Calculated properties

GaIr$_{2}$Ni$_{5}$Si$_{2}$ [P4/mbm, no. 127] was studied in r²SCAN, where its avg. Bader charge (Ni) equals -0.10 e, its avg. Bader charge (Ir) equals -1.07 e, its avg. Bader charge (Ga) equals 0.56 e and its avg. Bader charge (Si) equals 1.06 e.
Al$_{7}$Mg$_{3}$Pt$_{4}$ [C2/m, no. 12] was studied in r²SCAN, where its avg. Bader charge (Mg) equals 1.62 e, its avg. Bader charge (Pt) equals -3.87 e and its avg. Bader charge (Al) equals 1.52 e.
Within r²SCAN, InMg$_{3}$Sn$_{2}$ [C2/c, no. 15] is found to have an avg. Bader charge (Mg) of 1.43 e, an avg. Bader charge (In) of -1.10 e and an avg. Bader charge (Sn) of -1.59 e.
MgRh4 [I4/m] was studied in r²SCAN, where its avg. Bader charge (Mg) equals 1.60 e and its avg. Bader charge (Rh) equals -0.40 e.